DFT results

Cu5 P1 (space group Cmmm, orthorhombic); r2SCAN; mean Bader atomic volume of copper: 11.0 Å3; mean Bader atomic volume of phosphorus: 15.1 Å3
Ag2 In2 La1 Mg1 (space group P3̄m1, trigonal); r2SCAN; shear modulus: 24.0 GPa; elastic modulus: 64.0 GPa; Poisson's ratio ν: 0.33; volumetric mass density: 7.06 g/cm3; incompressibility K: 61.6 GPa; universal anisotropic index: 0.75
Pt4 Sb4 Sr3 (space group Immm, orthorhombic); r2SCAN+rVV10; color coordinate L*: 74; CIE a*: 5; CIE b*: 9; chroma in the CIE L*a*b* colour space: 10
Br3 Eu1 K1 (space group R3̄, rhombohedral); r2SCAN+rVV10; formation enthalpy: -2.15 eV per atom